Calculated properties

Compound & Space group & Functional & Remark & ΔE$_f$ [eV/atom] \\
\hline
Ag1 P2 Zr6 & No. 189 & WC & doubtful: it includes the strain energy of another functional's geometry & -0.69 \\
ScZrV2Sb2 & I4mm & SCAN+rVV10 & - & -0.59 \\
Au1 Ba2 Mg1 & No. 38 & hybrid DFT (HSE06) & - & -0.37 \\
C3 Sn2 & No. 119 & DFT (LDA) & doubtful: it includes the strain energy of another functional's geometry & 1.28 \\